[rev-vdW-DF2] elementary step CH3N* + * → CH2N* + H* on Ir(111) (remark: not checked against measurements): reaction energy (each species adsorbed separately) = 0.18 eV